Simulation summary

DFT (r2SCAN) run on Mg solute at the Σ5(310)[001] STGB in fcc Cu, A = 0.81 nm² per solute (remark: not checked against measurements) finished: FS segregation energy with the solute in its most stable site on either fracture surface, substitutional site in bulk Cu as zero (negative = bound) = -0.92 eV